Computed values

## MgCd2SSe2 in P3m1
DFT (r2SCAN) results
softest optical mode frequency at q = 0 (negative if unstable): 58.89 cm⁻¹

## SrSn2Te3 in P-3m1
DFT (PBEsol) results
softest optical mode frequency at q = 0 (negative if unstable): 49.91 cm⁻¹

## GeSiCSn in Cc, 5 GPa
DFT (PBEsol) results
softest optical mode frequency at q = 0 (negative if unstable): 88.34 cm⁻¹

## Ca2Zn2SiGe in P-6m2
DFT (LDA) results
softest optical mode frequency at q = 0 (negative if unstable): 50.76 cm⁻¹

## TiNbAu in P4/nmm, +2.4% axial strain in the [100] direction
MACE-MPA-0 (machine-learned potential) results
softest optical mode frequency at q = 0 (negative if unstable): 75.38 cm⁻¹

## V4InSiC2 in P-6m2
DFT (PBEsol) results
softest optical mode frequency at q = 0 (negative if unstable): 83.40 cm⁻¹
phonon-limited basal-plane resistivity at room temperature: 19.64 μΩ·cm
phonon-induced electrical resistivity in the c direction at room temperature: 76.75 μΩ·cm
total EPC strength λ: 0.288
electronic MFP λe (T = 300 K): 5.741 nm

## wurtzite cadmium monosulfide in P63mc, -2% axial strain in the [11-20] direction
DFT (PBEsol) results
softest optical mode frequency at q = 0 (negative if unstable): 40.01 cm⁻¹
average lattice thermal conductivity at room temperature: 13.00 W/m·K
phonon thermal conductivity perpendicular to the c-axis at room temperature: 12.74 W/m·K
c-axis component of the lattice thermal conductivity tensor at room temperature: 13.51 W/m·K
mean phonon thermal conductivity κph at room temperature, excluding phonon-isotope scattering: 13.65 W/m·K
experimental value: unstrained CdS (P63mc): thermal conductivity = 0.2 W/(cm K) (300 K); unstrained CdS (greenockite, P63mc): thermal conductivity = 14 W/(m K) (in the basal plane), thermal conductivity = 16 W/(m K) (along c)

## LiFeBr4 in I-4
hybrid DFT (HSE06) results
softest optical mode frequency at q = 0 (negative if unstable): 30.25 cm⁻¹